DFT results

| compound | symmetry | theory | calculated least direct gap [eV] | calculated band gap with spin-orbit coupling [eV] |
|---|---|---|---|---|
| Cd2TeSe | P-4m2 | HSE06 | 1.36 | 1.11 |